Computed values

| Crystal | System | Functional | Remark | Result |
|---|---|---|---|---|
| amorphous InGaZnO4 (cooled at 270 K/ps) | Zn atom (bonded to 4 O; 2.63 Å from the defect) at an O vacancy holding one H (charge +1; as H on metal; the missing O was bonded to 1 In, 1 Ga and 2 Zn; nearest metals Ga at 1.9 Å, Zn at 2.0 Å, In at 2.1 Å, Zn at 2.6 Å and Ga at 3.5 Å) | r2SCAN | such values missed their lab check; a learned potential made the glass | ⁶⁷Zn quadrupolar coupling constant C_Q 29.1 MHz; asymmetry parameter of the nuclear quadrupole interaction 0.61 |
| α-quartz SiO2(0001) surface at a geminal hydroxyl coverage of 9.7 nm⁻² | intact adsorbed AlCl3, coverage 0.70 × 10¹⁴ cm⁻² | r²SCAN on r²SCAN+rVV10 geometries | - | change in vacuum level on adsorption (after minus before) 0.61 eV |
| amorphous HfO2 surface bearing 6.7 OH groups per nm² | inhibitor layer of isopropanol (bound by iPrOH + OH* → C3H7O* + H2O), supercell area of 1.19 nm² | r²SCAN+rVV10 | this method missed its lab check on layers' densities and losses; one patch of a glass that a learned potential made; the full layer is unfavourable at 200 °C and 100 Pa | number of molecules per unit area at saturation (until sites run out or further molecules gain over 0.7 eV less than the first) 5.0 molecules per nm² |
| bare Si(100), with buckled dimers (p(2×2)) | B2H6 adsorbed, 1.18 nm² cell, gas at 10 Pa | transition-state theory on r²SCAN+rVV10 | - | log10(θ) at adsorption-desorption equilibrium for the intact molecule, 250 °C, reactions ignored -7.5 |